DFT results

At the r²SCAN level, the (001) surface of Ti5Ni6Al (space group Immm) (17.9 Å film) shows a surface energy γ of 2.0 J/m2. According to r²SCAN, an Au₂CuIn(100) slab (space group #139) (6.3 Å film) has a surface energy γ of 0.9 J/m2. According to vdW-DF, the (10-10) surface of Sc3Ru2Ir (space group P-3m1) (3.9 Å film) (remark: doubtful: it includes the strain energy of another functional's geometry) has a surface energy γ of 2.0 J/m2. According to r²SCAN, a Ti₃TaNb(110) slab (space group #12) (6.4 Å film) has a surface energy γ of 2.2 J/m2.